At the r2SCAN level, Sr2ZrTiO6 in I4/m (remark: doubtful: the cell and its end members may not have kept one structure) shows an E_mix (ref. SrTiO3 and SrZrO3, both I4/mcm) of 8.894 meV/atom.